## calcium zinc oxide (CaZnO₂) (space group P3m1)
PBEsol results
heat of formation: -2.11 eV per atom

## niobium cobalt indium sulfide (Nb₂CoInS₂) (space group Pm)
PBE results
heat of formation: -0.47 eV per atom

## rock-salt VC (space group Fm-3m)
AM05 results
elastic constant C44: 195.2 GPa
ν_VRH: 0.219
polycrystalline P-wave velocity: 10.24 km/s
polycrystalline shear wave velocity: 6.141 km/s
Debye temperature Θ_D from the average sound velocity: 981.2 K
expt.: Poisson's ratio 0.22 (298 K)

## TaWS4 (space group P-6m2)
rev-vdW-DF2 results
mean atomic volume: 18.7 Å³ per atom

## manganese zinc oxide (MnZnO₂) (space group Pmc2₁), (001) plane strained biaxially by -2%
PET-OMat-S (machine-learned potential) results
elastic strain energy: 5.333 meV/atom
⟨σ_∥⟩ (tension positive): -3.293 GPa

## ordered MgS₀.₅Se₀.₅ (space group R3m)
PET-OMAD-S+D3(BJ) (machine-learned potential) results
mean atomic volume: 23.5 Å³ per atom

## Ge₇C (space group Amm2)
r2SCAN results
a: 3.834 Å
lattice constant b: 7.668 Å
lattice parameter c: 10.88 Å
crystal density: 5.404 g cm⁻³
mean nearest-neighbour (NN) spacing: 2.241 Å

## ordered Mg₀.₇₅Cd₀.₂₅O (space group Pm-3m), (110) plane strained biaxially by +2%
PBEsol results
lowest Γ-point phonon frequency excluding acoustic modes (imaginary reported as negative): 128.6 1/cm
average high-frequency dielectric constant: 4.025
direction-averaged n(0): 2.006